We ran Boltzmann equation in PET-MAD, on a structure that the potential relaxed and DFT didn't on BaSr₂TeO₆ (space group P2₁/c, No. 14) (temperature: 300) and found that its share of the lattice thermal conductivity that is tunnelling between modes at 300 K by the Boltzmann equation in a learned potential is 36 %, its share of the heat-carrying phonons' scattering that is by four-phonon collisions at 300 K by the Boltzmann equation in a learned potential is 12 % and its free path beyond which half of the heat is carried at 300 K by the Boltzmann equation in a learned potential is 5.3 nm.
When CsGaS₂-mC16 (space group C2/c, No. 15) (temperature: 300) is calculated with Boltzmann equation in PET-MAD, on a structure that the potential relaxed and DFT didn't, the share of the lattice thermal conductivity that is tunnelling between modes at 300 K by the Boltzmann equation in a learned potential is 6 %, the share of the heat-carrying phonons' scattering that is by four-phonon collisions at 300 K by the Boltzmann equation in a learned potential is 17 % and the free path beyond which half of the heat is carried at 300 K by the Boltzmann equation in a learned potential is 8.1 nm.
When Cs₂AuInP₂ (cesium gold indium phosphide) (space group Ibam, No. 72) (temperature: 300) is calculated with Boltzmann equation in PET-MAD, on a structure that the potential relaxed and DFT didn't, the share of the lattice thermal conductivity that is tunnelling between modes at 300 K by the Boltzmann equation in a learned potential is 10 %, the share of the heat-carrying phonons' scattering that is by four-phonon collisions at 300 K by the Boltzmann equation in a learned potential is 14 % and the free path beyond which half of the heat is carried at 300 K by the Boltzmann equation in a learned potential is 14.9 nm.
We ran Boltzmann equation in PET-MAD, on a structure that the potential relaxed and DFT didn't on intermetallic Cs₃AuPb₄ (space group Pmmn, No. 59) (temperature: 300) and found that its share of the lattice thermal conductivity that is tunnelling between modes at 300 K by the Boltzmann equation in a learned potential is 12 %, its share of the heat-carrying phonons' scattering that is by four-phonon collisions at 300 K by the Boltzmann equation in a learned potential is 14 % and its free path beyond which half of the heat is carried at 300 K by the Boltzmann equation in a learned potential is 19.0 nm.
When PdO2 (space group Pnnm) (temperature: 300) is calculated with Boltzmann equation in PET-MAD, on a structure that the potential relaxed and DFT didn't, the share of the lattice thermal conductivity that is tunnelling between modes at 300 K by the Boltzmann equation in a learned potential is 0.0 %, the share of the heat-carrying phonons' scattering that is by four-phonon collisions at 300 K by the Boltzmann equation in a learned potential is 5 % and the free path beyond which half of the heat is carried at 300 K by the Boltzmann equation in a learned potential is 53.0 nm.
When scheelite yttrium lithium fluoride (temperature: 300) is calculated with Boltzmann equation in PET-MAD, on a structure that the potential relaxed and DFT didn't, the share of the lattice thermal conductivity that is tunnelling between modes at 300 K by the Boltzmann equation in a learned potential is 9 %, the share of the heat-carrying phonons' scattering that is by four-phonon collisions at 300 K by the Boltzmann equation in a learned potential is 7 % and the free path beyond which half of the heat is carried at 300 K by the Boltzmann equation in a learned potential is 25.6 nm.
We ran Boltzmann equation in PET-MAD, on a structure that the potential relaxed and DFT didn't on α-quartz beryllium fluoride (space group P3₁21, No. 152) (temperature: 300) and found that its share of the lattice thermal conductivity that is tunnelling between modes at 300 K by the Boltzmann equation in a learned potential is 18 %, its share of the heat-carrying phonons' scattering that is by four-phonon collisions at 300 K by the Boltzmann equation in a learned potential is 19 % and its free path beyond which half of the heat is carried at 300 K by the Boltzmann equation in a learned potential is 2.6 nm.
When CuAu-ordered copper indium sulfide (temperature: 300) is calculated with Boltzmann equation in PET-MAD, on a structure that the potential relaxed and DFT didn't, the share of the lattice thermal conductivity that is tunnelling between modes at 300 K by the Boltzmann equation in a learned potential is 1 %, the share of the heat-carrying phonons' scattering that is by four-phonon collisions at 300 K by the Boltzmann equation in a learned potential is 28 % and the free path beyond which half of the heat is carried at 300 K by the Boltzmann equation in a learned potential is 147.6 nm.